Q: What does PBE give for a two-dimensional (2D) nanosheet of Hf2ZrSe2S4?
A: The ionization potential is 5.9 eV.

Task: estimate the PBE0@PBE result for a (11-20)-oriented surface of barium hafnium sulfide (BaHfS3) (#156) (4.4 Å film).
Answer: ionization potential 6.4 eV

Task: estimate the HSE06 result for a (010)-oriented ordered AlP0.75As0.25 surface (#8) (7.8 Å film).
Answer: ionization potential 6.1 eV

Q: What does HSE06@PBE give for a (001)-oriented Ga2Ge2O7 surface (#15) (13.9 Å film)?
A: The ionization potential is 8.7 eV.

Task: estimate the PBE result for a (100)-oriented ordered Ge0.25Si0.75 surface (#42) (7.8 Å film, hydrogen-capped).
Answer: ionization potential 4.8 eV

Q: What does PBE give for the (001) surface of NiWO4 (P2/c) (9.9 Å film)?
A: The ionization potential is 7.3 eV.

Task: estimate the HSE06@PBE result for the (0001) surface of alpha-quartz BeF2 (P3121) (5.3 Å film).
Answer: ionization potential 11.4 eV

Q: What does r2SCAN+D4 give for a two-dimensional (2D) nanosheet of antimony sulfide (Sb2S3) (#62) (2 layers)?
A: The ionization potential is 5.5 eV.

Q: What does HSE06 give for a (11-20)-oriented BeCdHgSe3 surface (#156) (8.1 Å film)?
A: The ionization potential is 6.2 eV.

Task: estimate the PBE result for a (100)-oriented Hg2ZnSeTe2 surface (#119) (4.5 Å film).
Answer: ionization potential 5.2 eV

Q: What does HSE06@PBE give for a (010)-oriented ordered Mg0.25Cd0.75S0.5Se0.5 surface (#8) (8.4 Å film)?
A: The ionization potential is 6.6 eV.

Q: What does optB88-vdW give for a (0001)-oriented ilmenite-type LN surface (#148) (9.4 Å film)?
A: The ionization potential is 6.9 eV.